Formula; Space group; Case; Functional; Remark; Result
HZO; No. 7; yttrium-on-zirconium substitution, net spin 2 μB at charge +1 and 1 μB at charge 0; HISS; "the same atoms are lower as another defect; such values missed their lab check"; vertical optical emission energy, conduction band to defect, charge +1 before capture 4.16 eV
tetragonal STO; -; osmium-on-titanium substitution, net spin 1 μB at charge +3 and 2 μB at charge +2; DFT-r2SCAN; "depends on the cell's size; may include a distortion of the host itself; such energies were too low in their lab check"; "vertical optical emission energy, conduction band to defect, charge +3 before capture 0.90 eV; optical ionization energy (vertical) for hole detrapping from charge +3 1.40 eV"
rutile titania; No. 136; gold-on-titanium substitution, net spin 1 μB at charge 0 and 0 μB at charge -1, in a metastable form at charge 0 and -1; DFT-HSE06; "one charge is never the lowest (negative U); depends on the cell's size; the host also self-traps holes; a lower state was found; such energies were too low in their lab check"; "vertical emission energy for recombination of a valence band hole with the defect in charge state -1 0.76 eV; optical ionization energy (vertical) for hole detrapping from charge 0 2.52 eV"
wurtzite gallium(III) nitride; -; defect pair of an arsenic-on-nitrogen substitution and interstitial nitrogen, net spin 1 μB at charge +2 and 0 μB at charge +1; DFT-r2SCAN; "it has rearranged away from the named sites; one charge is never the lowest (negative U); the pair isn't bound at some charges; such energies were too low in their lab check"; "vertical optical emission energy, conduction band to defect, charge +2 before capture 1.08 eV; E_abs for electron photoemission to the conduction band from q = +1 (vertical) 2.24 eV; vertical emission energy for recombination of a valence band hole with the defect in charge state +1 0.12 eV; optical ionization energy (vertical) for hole detrapping from charge +2 1.28 eV"
sphalerite-type cadmium telluride; -; zirconium-on-cadmium substitution, net spin 0 μB at charge +2 and 1 μB at charge +1; DFT-r2SCAN; such energies were too low in their lab check; "vertical optical emission energy, conduction band to defect, charge +2 before capture 0.24 eV; E_abs for electron photoemission to the conduction band from q = +1 (vertical) 0.66 eV; vertical emission energy for recombination of a valence band hole with the defect in charge state +1 0.51 eV; optical ionization energy (vertical) for hole detrapping from charge +2 0.93 eV"
m-hafnia; -; defect pair of an indium-on-hafnium substitution and a hydrogen interstitial, net spin 0 μB at charge 0 and 1 μB at charge -1; DD-r2SCAN; "one charge is never the lowest (negative U); the host also self-traps holes; such values missed their lab check"; vertical emission energy for recombination of a valence band hole with the defect in charge state -1 5.01 eV
periclase (magnesia); -; sodium-on-magnesium substitution, net spin 1 μB at charge 0 and 0 μB at charge -1; HISS; such values missed their lab check; "vertical optical emission energy, conduction band to defect, charge 0 before capture 5.59 eV; optical ionization energy (vertical) for hole detrapping from charge 0 2.22 eV"
cubic gallium(III) phosphide; -; hafnium-on-gallium substitution, net spin 1 μB at charge 0 and 2 μB at charge -1; DFT-HSE06; such energies were too low in their lab check; "vertical optical emission energy, conduction band to defect, charge 0 before capture 0.07 eV; E_abs for electron photoemission to the conduction band from q = -1 (vertical) 0.21 eV; vertical emission energy for recombination of a valence band hole with the defect in charge state -1 2.05 eV; optical ionization energy (vertical) for hole detrapping from charge 0 2.18 eV"
3C-silicon carbide; No. 216; interstitial silicon, net spin 1 μB at charge +3 and 2 μB at charge +2; DFT-HSE06; "the spin is unsure; depends on the cell's size; such energies were too low in their lab check"; "vertical optical emission energy, conduction band to defect, charge +3 before capture 0.38 eV; E_abs for electron photoemission to the conduction band from q = +2 (vertical) 0.63 eV; vertical emission energy for recombination of a valence band hole with the defect in charge state +2 1.59 eV; optical ionization energy (vertical) for hole detrapping from charge +3 1.85 eV"
monoclinic ZrO2; P21/c; N on O's site, on the O site with 3 Zr neighbours at a mean 2.09 Å, net spin 1 μB at charge +2 and 0 μB at charge +1, in a metastable form at charge +2; DD-r2SCAN; "one charge is never the lowest (negative U); such values missed their lab check"; "vertical optical emission energy, conduction band to defect, charge +2 before capture 2.57 eV; E_abs for electron photoemission to the conduction band from q = +1 (vertical) 5.27 eV"
hexagonal lanthana; No. 164; chromium-on-lanthanum substitution, net spin 3 μB at charge 0 and 4 μB at charge -1; DD-r2SCAN; "the host also self-traps holes; such values missed their lab check"; "vertical emission energy for recombination of a valence band hole with the defect in charge state -1 1.62 eV; optical ionization energy (vertical) for hole detrapping from charge 0 5.39 eV"
diamond cubic silicon; No. 227; defect pair of a substitutional sulfur impurity and a substitutional selenium impurity, net spin 0 μB at charge +2 and 1 μB at charge +1; DFT-HSE06; such energies were too low in their lab check; "vertical optical emission energy, conduction band to defect, charge +2 before capture 0.34 eV; E_abs for electron photoemission to the conduction band from q = +1 (vertical) 0.38 eV; vertical emission energy for recombination of a valence band hole with the defect in charge state +1 0.76 eV; optical ionization energy (vertical) for hole detrapping from charge +2 0.80 eV"